compound & system & method & remark & result \\
\hline
amorphous InGaZnO4 (cooled at 270 K/ps) & O atom (of a hydroxyl; neighbours In at 2.15 Å (which has 5 O), Zn at 2.30 Å (5 O), In at 2.42 Å (5 O); H at 0.974 Å; 0.97 Å from the defect) at interstitial H (charge +1; as a hydroxyl; nearest metals Zn at 2.6 Å, In at 2.6 Å, In at 2.7 Å, Zn at 2.9 Å and Ga at 3.2 Å), 1 eV broadening, energy scale calibrated to ZnO's measured peak & r²SCAN with half a core hole & not checked against measurements; a learned potential made the glass; includes a lasting rearrangement of the glass & peak absorption cross section at the oxygen K edge (1st peak out of 2) 1.11 Mb; O K-edge absorption cross section at the 2nd of 2 peaks 1.16 Mb \\
amorphous indium-gallium oxide (2:1 In:Ga) & O atom (neighbours Ga at 1.90 Å (which has 5 O), Ga at 1.99 Å (4 O), In at 2.13 Å (6 O), In at 2.43 Å (6 O); 2.79 Å from the defect) at an O vacancy (charge +2; the missing O was bonded to 1 In and 2 Ga; nearest metals Ga at 2.3 Å, Ga at 2.4 Å, In at 2.4 Å, Ga at 3.1 Å and Ga at 3.1 Å), 1 eV broadening, energies calibrated against the measured ZnO peak & r²SCAN with half a core hole & not checked against measurements; a learned potential made the glass; the structure isn't a minimum in HSE06; includes a lasting rearrangement of the glass & peak absorption cross section at the oxygen K edge (1st peak out of 4) 0.86 Mb; O K-edge absorption cross section at the 2nd of 4 peaks 0.93 Mb; absolute height of the 3rd of 4 oxygen K-edge absorption peaks 1.05 Mb; O K-edge XAS intensity at the top of peak 4 of 4 (as a cross section) 0.50 Mb \\
amorphous gallium-zinc oxide (1:2 Ga:Zn) & O atom (neighbours Zn at 1.82 Å (which has 3 O), Zn at 1.93 Å (4 O), Zn at 1.95 Å (5 O); 3.61 Å from the defect) at an O vacancy (charge +2; the missing O was bonded to 2 Ga and 2 Zn; nearest metals Zn at 2.1 Å, Ga at 2.5 Å, Ga at 2.6 Å, Ga at 2.6 Å and Zn at 2.7 Å), 1 eV broadening, energies calibrated against the measured ZnO peak & r²SCAN with a full core hole & not checked against measurements; a learned potential made the glass & peak absorption cross section at the oxygen K edge (1st peak out of 3) 0.95 Mb; O K-edge absorption cross section at the 2nd of 3 peaks 0.75 Mb; absolute height of the 3rd of 3 oxygen K-edge absorption peaks 0.45 Mb \\
amorphous indium-zinc oxide (1:5 In:Zn) & O atom (of a hydroxyl; neighbours Zn at 1.99 Å (which has 4 O), Zn at 2.04 Å (4 O), Zn at 2.07 Å (5 O); H at 0.999 Å; 1.0 Å from the defect) at interstitial H (charge +1; as a hydroxyl; nearest metals Zn at 2.3 Å, Zn at 2.4 Å, Zn at 2.6 Å, Zn at 2.7 Å and Zn at 2.8 Å), 1 eV broadening, energies calibrated against the measured ZnO peak & LAK with a full core hole on r²SCAN geometries & not checked against measurements; a learned potential made the glass; includes a lasting rearrangement of the glass & peak absorption cross section at the oxygen K edge (1st peak out of 4) 0.87 Mb; O K-edge absorption cross section at the 2nd of 4 peaks 1.32 Mb; absolute height of the 3rd of 4 oxygen K-edge absorption peaks 0.68 Mb; O K-edge XAS intensity at the top of peak 4 of 4 (as a cross section) 0.46 Mb \\
amorphous In-Ga-Zn oxide (In:Ga:Zn = 2:3:1) & O atom (neighbours Ga at 1.94 Å (which has 5 O), Ga at 2.06 Å (5 O), In at 2.23 Å (5 O), In at 2.37 Å (6 O)), defect-free, quenched sample 8, 1 eV broadening, energy scale calibrated to ZnO's measured peak & LAK with a full core hole on r²SCAN geometries & not checked against measurements; a learned potential made the glass & peak absorption cross section at the oxygen K edge (1st peak out of 2) 1.38 Mb; O K-edge absorption cross section at the 2nd of 2 peaks 0.66 Mb \\
amorphous gallium-zinc oxide (1:5 Ga:Zn) & O atom (neighbours Ga at 1.84 Å (which has 3 O), Zn at 1.98 Å (4 O), Zn at 2.01 Å (4 O), Zn at 2.26 Å (5 O); 2.86 Å from the defect) at an O vacancy (charge 0; the missing O was bonded to 2 Ga and 1 Zn; nearest metals Ga at 1.4 Å, Ga at 1.6 Å, Zn at 1.7 Å, Zn at 3.3 Å and Zn at 3.4 Å), 1 eV broadening, energies calibrated against the measured ZnO peak & LAK with a full core hole on r²SCAN geometries & not checked against measurements; a learned potential made the glass & peak absorption cross section at the oxygen K edge (1st peak out of 2) 0.91 Mb; O K-edge absorption cross section at the 2nd of 2 peaks 1.06 Mb \\